Compound & Method & Remark & log10 k$_{fwd}$ (s⁻¹) at 200 °C & log10 k$_{fwd}$ (s⁻¹) at 300 °C & log10 k$_{fwd}$ (s⁻¹) at 400 °C & 300 °C reverse rate constant per site at unit coverages, log10(k/s⁻¹) \\
\hline
*NH$_{2}$NH → *NH$_{2}$N + *H over Ru(10$\bar{1}$1) & harmonic transition-state theory on r2SCAN+rVV10//rev-vdW-DF2 & the same calculation in rev-vdW-DF2 missed its lab check on barriers & 1.5 & 3.7 & 5.3 & -0.2 \\